Calculated properties

| Crystal | System | Method | Remark | Free-hole density normalized to the dopant density (p/N_dop) |
|---|---|---|---|---|
| 2H-WS2 (P63/mmc) substitutionally doped with nitrogen to 3.7×10²⁰ cm⁻³ (1% of the sulfur sites) | bulk layered crystal, periodic array of neutral dopants, at the undoped r2SCAN+rVV10 lattice, no spin-orbit coupling | TASK on r²SCAN+rVV10 geometries | not checked against measurements | 1 |
| CdTe (F-43m) with P replacing 3.12% of the Te atoms (4.5×10²⁰ cm⁻³) | periodic array of neutral dopants, at the undoped r2SCAN+rVV10 lattice, no spin-orbit coupling | LAK on r²SCAN geometries | not checked against measurements | 1 |
| CdTe (F-43m) with As replacing 3.12% of the Te atoms (4.5×10²⁰ cm⁻³) | periodic array of neutral dopants, at the undoped r2SCAN+rVV10 lattice, no spin-orbit coupling | r2SCAN meta-GGA | not checked against measurements | 1 |
| SiGe (F-43m) with V on 1.56% of the Si sites (3.7×10²⁰ cm⁻³) | ordered alloy, periodic array of neutral dopants, at the undoped r2SCAN lattice, no spin-orbit coupling | LAK on r²SCAN geometries | not checked against measurements | 1 |
| BAs (space group F-43m) doped with Si to 2.3×10²¹ cm⁻³ (6.25% substitution of As) | periodic array of neutral dopants, at the undoped r2SCAN lattice, no spin-orbit coupling | r2SCAN meta-GGA | not checked against measurements | 1 |
| Cd-substituted GaAlAs2 (P-4m2, 3.12% of Ga atoms replaced, dopant density 3.4×10²⁰ cm⁻³) | ordered alloy, periodic array of neutral dopants, at the undoped r2SCAN lattice, no spin-orbit coupling | LAK on r²SCAN geometries | not checked against measurements | 1 |